With BEEF-vdW, we obtain for IrNiSe$_4$ in C2/m a density of states N(E) averaged over approximately E$_F$ ± 0.4 eV of 0.523 states/eV per atom.
With r2SCAN+SOC, we obtain for a neutral Zr interstitial in LaY14Zr in P4/mmm (32-atom cell) a density of states N(E) averaged over approximately E$_F$ ± 0.4 eV of 1.414 states/eV per atom.
Calculations on a neutral Ba monovacancy in Ba$_2$Ge$_4$Rh$_5$ in Fmmm (calculated in a cell of 33 atoms) with r2SCAN meta-GGA yield a density of states N(E) averaged over approximately E$_F$ ± 0.4 eV of 0.373 states/eV per atom.
Calculations on a Sb substitutional on Sn (site 2 of 2) in NbPd$_{12}$Sn$_3$ in P4/mmm (1 out of 6) with OFR2 yield a density of states N(E) averaged over approximately E$_F$ ± 0.4 eV of 0.427 states/eV per atom.
With HSE06 hybrid DFT, we obtain for a Fe substitutional on Co in Co$_3$Cu$_2$Y in P6/mmm (1 out of 18) a density of states N(E) averaged over approximately E$_F$ ± 0.4 eV of 0.288 states/eV per atom, a spin polarization near E$_F$ of 6.23 %, a total spin magnetic moment of the cell of 28.71 μB and a largest on-site spin moment of 3.233 μB.
With HISS, we obtain for a Co substitutional on Rh (site 2 of 2) in RhRu$_3$ in P-6m2 (11.1% Co doping) a density of states N(E) averaged over approximately E$_F$ ± 0.4 eV of 0.593 states/eV per atom, a spin polarization near E$_F$ of 1.13 % and a largest on-site spin moment of 2.463 μB.
Calculations on a Bi substitutional on Pt in Cu3Au-type InPt$_3$ (8.33% Bi doping) with HSE06 hybrid DFT yield a density of states N(E) averaged over approximately E$_F$ ± 0.4 eV of 0.243 states/eV per atom.
Calculations on BiNb$_2$SbZr$_2$ in Cmcm with WC yield a density of states N(E) averaged over approximately E$_F$ ± 0.4 eV of 0.573 states/eV per atom.
Calculations on Ge$_2$NSc$_4$ in I4/mmm with SOGGA11 yield a density of states N(E) averaged over approximately E$_F$ ± 0.4 eV of 0.646 states/eV per atom.
With DFT (PBEsol), we obtain for CoMo$_4$NiW$_4$ in P1 a density of states N(E) averaged over approximately E$_F$ ± 0.4 eV of 0.995 states/eV per atom, a spin polarization near E$_F$ of -3.94 %, a largest on-site spin moment of 1.221 μB and a mixing energy relative to W$_2$Mo$_2$Co and W$_2$Mo$_2$Ni in the Cm structure of -1.738 meV/atom.
With HISS, we obtain for FeRu$_5$Sc$_6$ in Immm a density of states N(E) averaged over approximately E$_F$ ± 0.4 eV of 0.399 states/eV per atom, a spin polarization near E$_F$ of -3.50 % and a largest on-site spin moment of 3.124 μB.
With HSE06 hybrid DFT, we obtain for CCrMo in P3m1 a density of states N(E) averaged over approximately E$_F$ ± 0.4 eV of 0.490 states/eV per atom.